Cs2MgC2O6 in R-3m, #166; DFT (r2SCAN) (remark: doubtful: it relaxed to a cell whose proportions differ from the given one's by over 8%); volume per atom 15.7 Å^3/atom